Calculated properties

Y2Rh3Cu [R-3m], Ag substituting for Cu, 1 in 4 | HSE06 | average DOS within approximately ±0.4 eV of the Fermi level 0.564 states/eV per atom
Sr₄Cu₃NiGe₂Si₂ [Fmm2] | PBEsol | formation enthalpy -0.40 eV per atom
BaCuSn [C2/m] | r2SCAN+SOC (remark: doubtful: it includes the strain energy of another functional's geometry) | formation enthalpy -0.47 eV per atom
Zr₃InN₂ [P6₃/mmc], neutral zirconium-on-indium antisite defect (ZrIn), 36-atom supercell, referenced to the pure elements | PET-OMat-S (machine-learned potential) | formation enthalpy 0.88 eV
LiMg₂Ni₃H₉ [P3̄m1] | PBEsol | volume per atom 7.0 Å³/atom
zinc blende ZnS, substitutional magnesium impurity at the zinc site (MgZn), 1 out of 16 | PBEsol | energy of substitution -1.09 eV
Zr₂CoGa₃ [P6₃/mmc], (101̄0) facet, 9.0 Å slab | EV93 | vacuum work function 3.23 eV
CsRbAu₂ [Amm2] | PET-OMat-S (machine-learned potential) | formation enthalpy -0.33 eV per atom
CaLa3Te4 [P63/mmc], Se substituting for Te (next to 3 Ca and 3 La), 3.12% Se | r2SCAN | unit-cell edge length a 4.517 angstrom | lattice parameter c 30.69 angstrom | mean distance between the dopant and its 6 nearest neighbours 3.134 angstrom | atomic volume change ΔΩ/Ω_0 -0.521 %
Li₂MgGeTe₄ [I4̄], neutral lithium vacancy defect (VLi) (site 2 of 2), 32-atom supercell, referenced to the pure elements | r2SCAN+SOC (remark: doubtful: it includes the strain energy of another functional's geometry) | formation enthalpy 2.75 eV
Hf₃Zr₂Se₁₀ [C2/m] | rVV10 | calculated direct band gap 0.463 eV
ScZnIn₂ [Cmcm] | r2SCAN+rVV10 | formation enthalpy -0.35 eV per atom